Computed values

ThBiSb (P4/nmm) | anisotropic Eliashberg theory in r²SCAN | superconducting temperature by anisotropic Eliashberg theory in r2SCAN 0.0 K
zirconium copper silicide ZrCuSi<sub>2</sub> (P4/nmm) | anisotropic Eliashberg theory in r²SCAN | superconducting temperature by anisotropic Eliashberg theory in r2SCAN 0.4 K
BaNb<sub>4</sub>O<sub>5</sub>F (P4/mmm) | anisotropic Eliashberg theory in r²SCAN | superconducting temperature by anisotropic Eliashberg theory in r2SCAN 0.2 K
NaAu<sub>4</sub>Hg intermetallic (F-43m) | anisotropic Eliashberg theory in r²SCAN | superconducting temperature by anisotropic Eliashberg theory in r2SCAN 0.4 K
YMgRh<sub>4</sub> intermetallic (F-43m) | anisotropic Eliashberg theory in r²SCAN | superconducting temperature by anisotropic Eliashberg theory in r2SCAN 1.6 K
calcium iridium silicide CaIr<sub>2</sub>Si<sub>2</sub> (I4/mmm) | anisotropic Eliashberg theory in r²SCAN | superconducting temperature by anisotropic Eliashberg theory in r2SCAN 0.0 K
lithium calcium carbide Li<sub>2</sub>Ca<sub>3</sub>C<sub>4</sub> (I4/mmm) | anisotropic Eliashberg theory in r²SCAN | superconducting temperature by anisotropic Eliashberg theory in r2SCAN 3.7 K
TbSc4S5 (I4/m) | anisotropic Eliashberg theory in r²SCAN | superconducting temperature by anisotropic Eliashberg theory in r2SCAN 9.8 K
Th<sub>4</sub>C<sub>3</sub>N (Pm-3m) | anisotropic Eliashberg theory in r²SCAN | superconducting temperature by anisotropic Eliashberg theory in r2SCAN 7.9 K
TiPtZn<sub>2</sub> intermetallic (F-43m) | anisotropic Eliashberg theory in r²SCAN | superconducting temperature by anisotropic Eliashberg theory in r2SCAN 0.5 K
ScTiTc2 (Fm-3m) | anisotropic Eliashberg theory in r²SCAN | superconducting temperature by anisotropic Eliashberg theory in r2SCAN 5.2 K
platinum zinc germanide PtZnGe (F-43m) | anisotropic Eliashberg theory in r²SCAN | superconducting temperature by anisotropic Eliashberg theory in r2SCAN 4.5 K
barium cadmium germanide BaCd<sub>2</sub>Ge<sub>2</sub> (I4/mmm) | anisotropic Eliashberg theory in r²SCAN | superconducting temperature by anisotropic Eliashberg theory in r2SCAN 0.3 K
AuCu3-type ThSn<sub>3</sub> (Pm-3m) | anisotropic Eliashberg theory in r²SCAN | superconducting temperature by anisotropic Eliashberg theory in r2SCAN 3.1 K [expt.: superconducting temperature = 3.33 K (L1_2)]
CdSn3P8 (R-3) | anisotropic Eliashberg theory in r²SCAN | superconducting temperature by anisotropic Eliashberg theory in r2SCAN 0.0 K
barium aluminum silicide BaAlSi (P-6m2) | anisotropic Eliashberg theory in r²SCAN | superconducting temperature by anisotropic Eliashberg theory in r2SCAN 4.4 K